Calculations on PrNi4B (space group P6/mmm) with DFT-r2SCAN yield a Fermi velocity of 4.02 10⁵ m/s.
Calculations on Ti3Ge (space group Cmcm) with DFT-r2SCAN yield a Fermi velocity of 2.11 10⁵ m/s.
Calculations on HoRuGe (space group Pnma) with DFT-r2SCAN yield a Fermi velocity of 2.85 10⁵ m/s.
Calculations on Y2Co3Al9 (space group Cmcm) with DFT-r2SCAN yield a Fermi velocity of 3.41 10⁵ m/s.
With DFT-r2SCAN, we obtain for Ti3Ni20P6 (space group R3m) a Fermi velocity of 1.06 10⁵ m/s.
Calculations on Sm3Pd8Sb4 (space group Fm-3m) with DFT-r2SCAN yield a Fermi velocity of 2.32 10⁵ m/s.
With DFT-r2SCAN, we obtain for HfOs2 Laves phase a Fermi velocity of 2.51 10⁵ m/s.
With DFT-r2SCAN, we obtain for La5Rh3 (space group P4/ncc) a Fermi velocity of 2.09 10⁵ m/s.
With DFT-r2SCAN, we obtain for YPd2Sb (space group Fm-3m) a Fermi velocity of 5.70 10⁵ m/s.
With DFT-r2SCAN, we obtain for CaY4Ga3 (space group I4/mcm) a Fermi velocity of 1.98 10⁵ m/s.
Calculations on PrPa2Ni3 (space group Cmcm) with DFT-r2SCAN yield a Fermi velocity of 2.48 10⁵ m/s.
With DFT-r2SCAN, we obtain for PrNi2 (space group Fd-3m) a Fermi velocity of 4.29 10⁵ m/s.
With DFT-r2SCAN, we obtain for Lu5Ir3 (space group P63/mcm) a Fermi velocity of 3.46 10⁵ m/s.
With DFT-r2SCAN, we obtain for Pr3Os (space group Pnma) a Fermi velocity of 2.21 10⁵ m/s.